Calculated properties

| compound | symmetry | case | theory | remark | result |
|---|---|---|---|---|---|
| β-Ga$_2$O$_3$ | C2/m | oxygen-germanium pair (O$_\text{i}$–Ge$_\text{Ga}$), charge 0, spin 1/2, on the Ga site with 4 O at a mean 1.84 Å, about C1 symmetry, nucleus: O with 1 Ge at 1.88 Å, 1 Ga at 1.99 Å and 1 O at 2.00 Å, part of the defect and with the most spin | PBEsol on HSE06 geometries | this charge is never the stable one | isotropic ¹⁷O hyperfine coupling a -84.0 MHz; axial ¹⁷O hyperfine coupling b (A∥ = a + 2b) -85.1 MHz; quadrupole coupling eQVzz/h of ¹⁷O -7.97 MHz; net spin on the atom (in its Voronoi cell) 0.535 electrons |
| monoclinic HfO$_2$ | - | fluorine-barium pair (FO–BaHf), charge 0, spin 1/2, on the O site with 3 Hf at a mean 2.08 Å, about C1 symmetry, nucleus: O with 3 Hf at 2.05 to 2.11 Å, 2.66 Å from the atom with the most spin | PBEsol on HSE06 geometries | this charge is never the stable one | isotropic ¹⁷O hyperfine coupling a -4.84 MHz; axial ¹⁷O hyperfine coupling b (A∥ = a + 2b) -5.59 MHz; quadrupole coupling eQVzz/h of ¹⁷O -0.47 MHz; net spin on the atom (in its Voronoi cell) 0.035 electrons |
| α-Al$_2$O$_3$ | - | ruthenium interstitial (Ru$_\text{i}$), charge -1, spin 1/2, about C1 symmetry, nucleus: O with 4 Al at 1.88 to 2.11 Å and 1 Ru at 2.52 Å, 2.52 Å from the atom with the most spin | hybrid DFT (HSE06) | this charge is never the stable one | isotropic ¹⁷O hyperfine coupling a -31.7 MHz; axial ¹⁷O hyperfine coupling b (A∥ = a + 2b) -3.82 MHz; quadrupole coupling eQVzz/h of ¹⁷O 2.43 MHz; field-gradient asymmetry η 0.84; net spin on the atom (in its Voronoi cell) 0.031 electrons; net s spin on the atom (in its PAW sphere) 0.003 electrons |
| hafnon (HfSiO$_4$) | - | vacancy-lanthanum pair (VO–LaHf), charge 0, spin 1/2, about Cs symmetry, nucleus: O with 1 Si at 1.62 Å and 2 Hf at 2.13 to 2.29 Å, 1.62 Å from the atom with the most spin, mean of 2 alike | r2SCAN on HSE06 geometries | this charge is never the stable one; in a test radical the isotropic part was over 25% off the all-electron value | isotropic ¹⁷O hyperfine coupling a -35.4 MHz; axial ¹⁷O hyperfine coupling b (A∥ = a + 2b) -10.4 MHz |
| rutile GeO2 | P42/mnm | Zn on Ge's site, charge -1, spin 1/2, about D2h symmetry, nucleus: O with 3 Ge at 1.87 to 1.91 Å, 4.43 Å from the atom with the most spin, mean of 8 alike | PBEsol on HSE06 geometries | not a gapped ground state in this method | isotropic ¹⁷O hyperfine coupling a -1.30 MHz; axial ¹⁷O hyperfine coupling b (A∥ = a + 2b) -2.83 MHz; quadrupole coupling eQVzz/h of ¹⁷O 7.58 MHz; net spin on the atom (in its Voronoi cell) 0.017 electrons |
| m-ZrO$_2$ | - | gold-on-zirconium substitution (AuZr), charge +2, spin 1/2, about C1 symmetry, nucleus: O with 3 Zr at 2.07 to 2.13 Å, 2.66 Å from the atom with the most spin | PBEsol on HSE06 geometries | - | isotropic ¹⁷O hyperfine coupling a -6.54 MHz; axial ¹⁷O hyperfine coupling b (A∥ = a + 2b) -16.8 MHz; net spin on the atom (in its Voronoi cell) 0.108 electrons |
| anatase (TiO$_2$) | - | chromium-on-titanium substitution (CrTi), charge +2, spin 1, about Cs symmetry, nucleus: O with 1 Cr at 2.01 Å and 2 Ti at 2.13 to 2.24 Å, 2.01 Å from the atom with the most spin | PBEsol on HSE06 geometries | a lower, rearranged state exists; the ground state is unsure; not a gapped ground state in this method | isotropic ¹⁷O hyperfine coupling a -13.5 MHz; axial ¹⁷O hyperfine coupling b (A∥ = a + 2b) -49.7 MHz; quadrupole coupling eQVzz/h of ¹⁷O -9.20 MHz; net spin on the atom (in its Voronoi cell) 0.675 electrons |
| tetragonal ZrSiO$_4$ | I4$_1$/amd | aluminum-aluminum pair (AlSi–AlSi), charge -1, spin 1/2, about Cs symmetry, nucleus: O with 1 Si at 1.63 Å and 2 Zr at 2.13 to 2.32 Å, 2.79 Å from the atom with the most spin, mean of 2 alike | hybrid DFT (HSE06) | this charge is never the stable one | isotropic ¹⁷O hyperfine coupling a -4.97 MHz; axial ¹⁷O hyperfine coupling b (A∥ = a + 2b) -5.31 MHz; net spin on the atom (in its Voronoi cell) 0.028 electrons; net s spin on the atom (in its PAW sphere) 0.001 electrons; net p spin on the atom (in its PAW sphere) 0.026 electrons |
| tetragonal SrTiO$_3$ | I4/mcm | ruthenium-on-titanium substitution (RuTi), charge 0, spin 1, about C1 symmetry, nucleus: O with 1 Ru at 1.94 Å, 1 Ti at 1.99 Å and 2 Sr at 2.68 to 2.69 Å, 1.94 Å from the atom with the most spin | PBEsol on HSE06 geometries | some of the distortion may be the host's own | isotropic ¹⁷O hyperfine coupling a -0.82 MHz; axial ¹⁷O hyperfine coupling b (A∥ = a + 2b) 5.97 MHz; quadrupole coupling eQVzz/h of ¹⁷O -2.76 MHz; net spin on the atom (in its Voronoi cell) 0.164 electrons |
| cubic MgO | Fm$\bar{3}$m | hafnium-on-magnesium substitution (HfMg), charge 0, spin 1, about C2h symmetry, nucleus: O with 5 Mg at 2.03 to 2.18 Å and 1 Hf at 2.21 Å, 2.21 Å from the atom with the most spin, mean of 2 alike | PBEsol on HSE06 geometries | another electronic state than HSE06's; not a gapped ground state in this method | isotropic ¹⁷O hyperfine coupling a -19.5 MHz; axial ¹⁷O hyperfine coupling b (A∥ = a + 2b) -0.82 MHz; quadrupole coupling eQVzz/h of ¹⁷O 0.16 MHz; net spin on the atom (in its Voronoi cell) 0.065 electrons |
| wurtzite ZnO | - | hydrogen-silver pair (H$_\text{i}$–Ag$_\text{Zn}$), charge +1, spin 1/2, about Cs symmetry, nucleus: O with 4 Zn at 1.99 to 2.00 Å, 2.99 Å from the atom with the most spin | r2SCAN on HSE06 geometries | sensitive to the k-mesh; in a test radical the isotropic part was over 25% off the all-electron value | isotropic ¹⁷O hyperfine coupling a -4.34 MHz; axial ¹⁷O hyperfine coupling b (A∥ = a + 2b) -1.60 MHz |
| A-type La$_2$O$_3$ | - | zinc-on-lanthanum substitution (ZnLa), charge +1, spin 1, about Cs symmetry, nucleus: O with 1 Zn at 2.00 Å and 3 La at 2.45 to 2.63 Å, 3.1 Å from the atom with the most spin | DD-PBE0 on HSE06 geometries | a lower, rearranged state exists | isotropic ¹⁷O hyperfine coupling a -4.16 MHz; axial ¹⁷O hyperfine coupling b (A∥ = a + 2b) -3.81 MHz; quadrupole coupling eQVzz/h of ¹⁷O -2.73 MHz; net spin on the atom (in its Voronoi cell) 0.073 electrons |